Task: estimate the BEEF-vdW result for a (101) film of BaPt4Al4 (about 8 Å thick (on the ordered crystal's own axes), with In for the outermost Al).
Answer: density of states within about 0.2 eV of the Fermi level 0.490 states/eV per atom

Q: What does PBEsol give for a (010)-oriented surface of orthorhombic TaW₂Mo (Immm, no. 71) (thickness t = 6.7 Å)?
A: The density of states within about 0.2 eV of the Fermi level is 0.964 states/eV per atom.

Q: What does PBEsol give for a (100)-oriented surface of monoclinic PtNi₆Zn₂ (C2/m, no. 12) (thickness t = 15.1 Å)?
A: The density of states within about 0.2 eV of the Fermi level is 1.244 states/eV per atom, the spin polarisation near the Fermi level is -58.63 % and the largest spin moment on one atom is 0.675 μB.

Q: What does SCAN give for a (100)-oriented surface of tetragonal Ga₂SbS₄ (I4/m, no. 87) (thickness t = 14.4 Å)?
A: The density of states within about 0.2 eV of the Fermi level is 0.663 states/eV per atom.